According to RPBE, a single Zn atom adsorbed at an A-type, square-microfaceted step of Ir(111) has an E_step − E_terrace (adatom at the lower step edge) of -0.914 eV.